DFT results

crystal & space group & method & ε$_{2}$^inter(3 eV) & ε$_{2}$^inter(5 eV) \\
\hline
YMg$_{2}$Zn & F-43m, #216 & r²SCAN & 17 & 4.4 \\